First-principles data

* ordered Sc0.5Al0.5N (P3m1), C incorporated on the N sublattice (C_N) (site 2 of 6), 1 in 18: PBEsol substitution energy 5.1 eV
* MoSeTe, isolated sheet: rSCAN hole mass (harmonic mean over directions) 0.753 m_e
* ZrTiNO (R3m), neutral Ti-on-Zr antisite, 28-atom cell: LDA density of states within about 0.4 eV of the Fermi level 0.421 states/eV per atom
* ordered Na0.5Li0.5C (C2), neutral H in an interstitial position (H_i), 24-atom cell, from the pure elements: rev-vdW-DF2 (remark: doubtful: it includes the strain energy of another functional's geometry) defect formation energy 2.1 eV
* TiFeCo2 (Fm-3m): PBE largest spin moment on one atom 2.906 μB
* ordered YRe2Si0.5Ge0.5C (Amm2): r2SCAN+rVV10 density of states within about 0.4 eV of the Fermi level 0.497 states/eV per atom
* Ni2Pt3Co (P4/mmm), (110) surface, 7.5 Å film: LDA net moment 0.7 μB per atom
* BiSbS2I2 (Pmc2_1): HSE06 computed smallest direct gap 2.311 eV
* Al5Ga (C2/m), neutral antisite Al on the Ga sublattice (Al_Ga), 36-atom cell: PBEsol density of states within about 0.4 eV of the Fermi level 0.405 states/eV per atom
* Pd2Rh (C2/m), (100) surface, 20.2 Å film: PBE work function 5.3 eV
* ordered In0.5Ga0.25Al0.25N (P2_1), neutral Al self-interstitial (Al_i), 32-atom cell: PBEsol largest shift of a host atom 1.430 Å
* rock-salt KCl (Fm-3m), (001) surface, 15.6 Å film: PBEsol surface energy 0.1 J/m² [observed: surface energy = 0.11 J/m² ((001) face, extrapolated to 0 K, cleavage or contact angle)]